DFT results

Formula; Symmetry; Case; Method; Remark; Theoretical electronic band gap [eV]; measured
Cs3BrI2; P4/mmm; -; HSE06@PBE; -; 4.9; -
Ge2Sb2Te5 (GST); Cm; +3% axial strain in the [001] direction; hybrid DFT (HSE06); doubtful: the k-points may have missed a band edge, or a crossing of bands; 0.2; unstrained Ge2Sb2Te5 (amorphous): optical gap 0.7 eV (approximate)
C2TaW; R-3m; -; AM05; -; 0.0; -
As5In7P2; R3m; -; hybrid DFT (HSE06); -; 0.6; -